Simulation summary

Formula	Space group	Case	Theory	Calculated band gap [eV]
Ti2CrN3	Immm, no. 71	(010) face, 4.2 Å film	PBE	0.0
CsAg2Cl2I	P21/m	-	r2SCAN	2.7
BiAuO3	Ama2, no. 40	(010) face, 19.8 Å film	LDA	0.6
Li2TaNbO6	R3, no. 146	-	HSE06@PBE	5.4